DFT results

Task: estimate the HSE result for rhodium substituting for silicon (Rh_{Si}) in Nb3 Si2 (No. 127) (1 out of 12).
Answer: substitutional energy 0.5 eV

Q: What does SevenNet-l3i5 (machine-learned potential) give for yttrium substituting for indium (Y_{In}) in delafossite CuInO₂ (No. 166) (1 out of 7)?
A: The substitutional energy is -4.8 eV.

Task: estimate the SevenNet-0 (machine-learned potential) result for As substituting for Ge (next to 2 Ge, 4 Mo and 5 Ti) in Ti4Mo2Ge5 (C2/c) (1 in 20).
Answer: substitutional energy -0.3 eV

Task: estimate the r²SCAN result for gold substituting for rhodium (Au_{Rh}) in Rh1 V7 (No. 229) (1 out of 4).
Answer: substitutional energy 1.2 eV